crystal & space group & case & method & remark & result \\
\hline
Fe$_5$Zn & P4/mmm, No. 123 & - & PET-OMat-S (machine-learned potential) & - & second-order elastic constant C$_{44}$ 87.81 GPa; Hill-averaged Poisson ratio 0.301; polycrystalline P-wave velocity 4.736 km s⁻¹; transverse wave speed c$_T$ in a polycrystalline solid 2.525 km s⁻¹; θ$_D$ from elastic constants 367.6 K \\
YLu2TaO7 & Cmcm & +1.5% biaxial strain in the (001) plane & HSE06 & - & d$_{max}$ from Y to its first coordination shell 2.642 Å; (001) out-of-plane strain -0.902 % \\
Sr$_3$Ca$_3$HfO$_8$ & C2/m, No. 12 & +1% uniaxial strain parallel to [001] & r²SCAN & - & E$_{strain}$ 0.679 meV per atom; uniaxial stress σ (positive in tension) 1.516 GPa \\
Mn$_2$Pt$_3$Al & P4mm, No. 99 & - & PBEsol+DMFT & - & largest persistent d-electron local moment in the paramagnet 3.784 μB; largest unscreened (instantaneous) d-shell local moment 3.909 μB \\
Sc$_4$Pd$_2$AgIn & R-3m, No. 166 & - & PBEsol+DMFT & - & largest persistent d-electron local moment in the paramagnet 0.015 μB; largest unscreened (instantaneous) d-shell local moment 0.753 μB; mass enhancement factor 1.005 \\
Sc$_4$CPb$_2$ & I4/mmm, No. 139 & - & WC & - & E$_f$ -0.70 eV per atom \\
Zr$_2$PtPd$_3$Si$_4$ & P-4m2, No. 115 & - & PBEsol & without LO-TO splitting & top zone-centre optical mode 441 cm⁻¹ \\
UNi4Al & F-43m & - & PBEsol & - & minimum optical phonon frequency ω$_{min}$ at the Γ point (imaginary modes negative) -52.02 cm⁻¹ \\
Cs$_2$SnBr$_4$I$_2$ & I4/mmm, No. 139 & in the Cs$_2$SnCl$_4$I$_2$ lattice & r²SCAN & - & average nearest-neighbor distance 2.943 Å; avg. 1NN shell distance (Br site) 2.638 Å \\
Mn$_2$SbN & P-6m2, No. 187 & - & r²SCAN & not the ground state & atomic volume 15.0 Å^3/atom \\
PdPtNi2Ge2 & P4mm & - & r2SCAN+rVV10 & - & DOS near E$_F$ (about ±0.2 eV) 0.184 states/eV per atom \\
PdNb$_2$Te$_6$ & C2/m, No. 12 & -3% uniaxial strain parallel to [010] & r²SCAN & - & DOS near E$_F$ (about ±0.2 eV) 0.219 states/eV per atom \\